## TiSeTe, two-dimensional structure
LDA results
work function: 5.4 eV

## W2HfMoS4Se4, two-dimensional structure
PBE results
remark: doubtful
work function: 5.6 eV

## ordered W0.5Mo0.5O3, two-dimensional structure, both in-plane lattice constants changed by -1.5%
PBEsol results
remark: doubtful
work function: 7.9 eV

## MoReS2Se2, two-dimensional structure, both in-plane lattice constants changed by +0.8%
PBEsol results
work function: 4.4 eV